* zinc-blende GaP in F-43m, Ge on P's site, charge 0, spin 1/2, about C1 symmetry, nucleus: Ga with 3 P at 2.36 to 2.37 Å and 1 Ge at 2.38 Å, 2.38 Å from the atom with the most spin: HSE (remark: sensitive to the k-mesh; the isotropic part lacks core polarization) Fermi contact term for ⁶⁹Ga -49.2 MHz, b(⁶⁹Ga) (axial hf term, A∥ = a + 2b) -0.71 MHz
* Al₆Re in Cmcm, #63, off-center substitutional Cl at the Al site, the 8f Al site: RPBE + defect scattering theory (remark: not checked against measurements; only the initial slope, as a whole at.% may add far less; only metastable, as the same atoms are lower as a pair) average residual resistivity per at.% over crystal directions, dilute limit 89.1 μΩ cm per at.%
* (001)-oriented SnF₄ surface, ligand transfer F* + TiCl4 → Cl* + TiFCl3, which hands Cl to a top Sn atom (originally bonded to 6 F; already with 2 Cl in place of as many F), periodic surface cell, 1.65 nm² in area: rev-vdW-DF2//r2SCAN+rVV10 (remark: not checked against measurements) binding energy of the reactant on the surface before reaction (negative if bound) -0.33 eV, reaction energy ΔE = E(separated products) − E(separated reactants) 0.09 eV, reaction energy before product desorption, relative to the separated reactants -0.17 eV, E_des of the gaseous product 0.26 eV
* α-cristobalite SiO₂(101) slab with single (Q3) silanols at a coverage of 4.9 nm⁻², C atom (bonded to H, O and 2 C; one of 4 alike) of intact adsorbed Zr(OiPr)4, coverage 0.61 × 10¹⁴ cm⁻²: HSE06 ΔSCF on r2SCAN+rVV10 geometries (remark: not checked against measurements; at best metastable, as a reacted form is lower) core-level C 1s binding-energy shift (relative to C bonded to H, O and 2 C in gaseous Zr(OiPr)4) -0.38 eV
* transition state for N penetration into the Ru(10-10) surface, 10.1 atoms of N per nm² adsorbed (7 per cell), weakest-bound atom between its most favourable site at most 2.15 Å below the surface and its most favourable site 2.15–4.3 Å below, the others remaining on the surface: rev-vdW-DF2 (remark: the saddle leads to a state with another adatom moved) Δr_max of the host atoms (due to all N in the cell) 0.48 Å, total host strain energy E_strain from all N atoms in the cell 3.23 eV
* bixbyite Sc₂O₃, gold at the scandium position (Au_Sc), Wyckoff position 24d, 6 O neighbors, mean distance 2.12 Å, chemical potentials referenced to the elemental phases (Δμi = 0): HSE (remark: a hybrid suits this metal reservoir poorly; not checked against measurements) formation energy at the VBM for charge state -2 16.75 eV
* rock salt Al0.75Sc0.25N with Ca on 8.33% of the cation sites and Ti on 8.33% of the cation sites, stress-free, one quasi-random Al28Sc12Ti4Ca4N48 cell: HSE06 on r2SCAN+rVV10 geometries (remark: the same calculation in r2SCAN+rVV10 missed its lab check) energy relative to the wurtzite-type (B4) structure 127.3 meV per formula unit
* C14 YOs₂: GGA-PBEsol (remark: not checked against measurements; the phonons aren't converged; the lattice has imaginary phonons at 295 K in one or more functionals) ρλ along the a axis at constant λ 12.6 ×10⁻¹⁶ Ω m², resistivity–mean free path product for transport along c, constant-λ approximation 6.80 ×10⁻¹⁶ Ω m², ρλ averaged over directions at constant λ 9.81 ×10⁻¹⁶ Ω m²
* RhSi in Pnma, #62, unsupported (010) film with a thickness of 0.77 nm, made, thickness of 5 atomic planes: r²SCAN (remark: magnetic here, unlike the bulk, perhaps spuriously; functionals differ widely on its moments) density of states at the Fermi level 0.367 states/(eV atom)
* bare hexagonal La2O3(0001), ordered monolayer of the phosphonic acid C12H27O3P (R-PO(OH)2 → RPO3H* + H*, R = dodecyl, H* on a surface anion), 4.99 molecules per nm², 2 per cell: rev-vdW-DF2 (remark: this kind of calculation missed its lab check; such tilts were far too large; protons moved, so the layer isn't quite the equation's product; includes a rearrangement of the surface) average cant angle of the tails, measured from the surface normal 19 deg
* SiH₃OC(CH₃)(CHC(CH₃)(O))* → SiH₃* + acac* on Pt(111), acac: acetylacetonate: optB88-vdW//rev-vdW-DF2 (remark: the same calculation in rev-vdW-DF2 missed its lab check; a lower, chelated state may have been missed; the path may rise further; it probably has a faster way to split; only an estimate, as no saddle converged; further bonds break past the saddle; the top lies below the separated reactants or products) forward activation barrier from the adsorbed reactant -0.02 eV
* bare Ti(0001), surface Ti atom (bonded to H and 9 Ti, and to C and Si of the adsorbate; 0.3 Å below the adsorbate-free surface's top heavy atom; one of 2 alike) beside reacted SiMe3Cl (split into C3H7Si (on Ti), 2 × H (on Ti) and Cl (on Ti)), coverage 0.84 per nm²: r2SCAN ΔSCF on r2SCAN+rVV10 geometries (remark: its lab check passed, but had no case like this; other products may be lower) Ti 2p3/2 core-level binding energy relative to EF (calibrated against one experimental peak) 453.52 eV, Ti 2p3/2 BE shift from the substrate signal -0.21 eV, Ti 2p3/2 CLS in the initial-state approximation, relative to the substrate peak -0.22 eV, final-state contribution to the Ti 2p3/2 core-level shift relative to the substrate peak 0.01 eV
* gaseous Nb(SiMe3)Cl4, name: tetrachloro(trimethylsilyl)niobium: ωB97M-V//ωB97X-D3(BJ) rms radius of the hole orbital for vertical ionization 2.0 Å
* adlayer of OH on Al/Cu-terminated θ-CuAl₂(101), slab area 1.41 × 10⁻¹⁴ cm² per cell: rev-vdW-DF2 (remark: not checked against measurements; the surface itself rearranges; at best metastable in rev-vdW-DF2; may be far too high, as forms that rebuild the surface were set aside) adsorbate formation energy averaged over the layer, 12.1 nm⁻², with chemical potentials set by H₂O(g) and H₂(g) -1.28 eV
* amorphous In-Ga-Zn oxide (In:Ga:Zn = 1:2:1), O atom (neighbours In at 2.12 Å (which has 5 O), In at 2.18 Å (5 O), In at 2.19 Å (5 O), In at 2.23 Å (6 O); 2.71 Å from the defect) at an O vacancy (charge +2; the missing O was bonded to 2 In, 1 Ga and 1 Zn; nearest metals In at 2.3 Å, In at 2.5 Å, Ga at 2.5 Å, Zn at 2.5 Å and In at 3.3 Å), 1 eV broadening, energy scale calibrated to ZnO's measured peak: LAK with a full core hole on r2SCAN geometries (remark: not checked against measurements; a learned potential made the glass) absolute height of the 1st of 3 peaks in the oxygen K-edge absorption spectrum 0.88 Mb, cross section at the 2nd of 3 maxima in the O K-edge NEXAFS 0.88 Mb, σ_peak (O K-edge XAS, peak 3 of 3) 0.65 Mb
* monoclinic ZrO₂, carbon at the oxygen position (C_O), 3-fold Zr-coordinated O site, mean distance 2.09 Å, total magnetic moment 2 μB for q = +2 and 1 μB for q = +1, metastable configuration for q = +1: HSE (remark: one charge is never the lowest (negative U); the spin is unsure) ε(1+/2+) − Ev 3.03 eV, Ec − ε(1+/2+) 2.26 eV
* bare Co(0001) substrate, ordered monolayer of the carboxylic acid C11H5F17O2 (R-COOH → RCOO* + ½ H2, R = 1H,1H,2H,2H-perfluorodecyl), 3.81 × 10¹⁴ molecules/cm², 2 per cell: rev-vdW-DF2 number of tail bonds in the gauche conformation 0 per cell, mean number of adsorbate–substrate bonds 2 per molecule, average distance from the adsorbate's O to the surface Co atoms it is bonded to 1.98 Å
* rhombohedral BaTiO₃, lithium in an interstitial position (Liᵢ): r2SCAN with HSE06 band edges (remark: a lower state may be missing; a further charge may be stable) most positive stable charge state 1 e, lowest thermodynamically stable charge state 0.00 e
* reaction Si2H6* → 2 SiH3* on Ni/Si-terminated NiSi(111) precovered with 1.9 (Cp) per nm², slab area 1.54 × 10⁻¹⁴ cm² per cell: rev-vdW-DF2 (remark: this method missed its lab check on clean surfaces' barriers; only an estimate, as no saddle converged; it binds differently on the clean surface; the clean surface's cell may differ in width) transition-state destabilisation relative to the clean surface, both energies referenced to the gas (positive = less stable) -0.02 eV
* 3C-SiC in F-43m, C on Si's site next to a vacancy of Si, 3C polytype, charge -1, spin 3/2, about Cs symmetry, nucleus: Si with 4 C at 1.87 to 1.91 Å, 1.89 Å from the atom with the most spin, mean of 2 alike: r2SCAN on HSE06 geometries (remark: the isotropic part lacks core polarization) A_iso(²⁹Si) 11.4 MHz, axial component b of the ²⁹Si hyperfine tensor (A∥ = a + 2b) 0.26 MHz
* a-Al₂O₃ on a-InGaZn₄O₇, O atom (bonded to 1 Ga at 1.84 Å, 2 Zn at 1.95 to 2.05 Å and 1 In at 2.21 Å; 3.0 Å from the defect's centre; 4.1 Å into the amorphous InGaZn4O7 from the interface) at C on O's site with added H (charge 0; spin moment 1 μB; 1.4 Å into the amorphous InGaZn4O7 from the interface) in a stack: PBEsol ΔSCF on HSE06 geometries (remark: atoms' shifts narrowly missed their lab check; one small model of the interface; includes a wider rearrangement of the stack; atoms move off their sites) O 1s binding energy shift due to initial-state effects, relative to the line averaged over the interior of the amorphous InGaZn₄O₇ before the defect is introduced 0.21 eV, final-state term in ΔEB(O 1s), taking the interior mean of the defect-free amorphous InGaZn₄O₇ as zero 0.21 eV
* Au at the bcc Mo Σ13 (510)[001] symmetric tilt boundary, solute coverage of one atom per 0.76 nm²: r²SCAN (remark: this method missed its lab check) impurity segregation energy from substitutional solution in bulk molybdenum, energetically most favourable site (negative if bound) -1.32 eV
* diamond cubic Si, pair made of sulfur at a substitutional site and gold at a substitutional site (S_Si–Au_Si), charge 0, spin 1/2, about Cs symmetry, nucleus: Si with 3 Si at 2.32 to 2.36 Å and 1 Au at 2.38 Å, 2.38 Å from the atom with the most spin, mean of 2 alike: PBEsol on HSE06 geometries (remark: the isotropic part lacks core polarization) A_iso(²⁹Si) -73.3 MHz, axial component b of the ²⁹Si hyperfine tensor (A∥ = a + 2b) -16.3 MHz
* hydroxyl-covered monoclinic HfO₂(001) with a bridging OH density of 7.6 × 10¹⁴ cm⁻², O atom (in CHO2; bonded to C, and to Hf of the surface) of reacted HCOOH (split into CHO2 (on Hf) and H (on O)), coverage 0.95 × 10¹⁴ cm⁻²: HSE06 ΔSCF on r2SCAN+rVV10 geometries (remark: its lab check passed, but had no case like this; other products may be lower) binding energy Eb of the oxygen 1s level with respect to the vacuum level of the surface without adsorbates (calibrated to one measured line) 537.04 eV, O 1s BE shift from the substrate signal 1.73 eV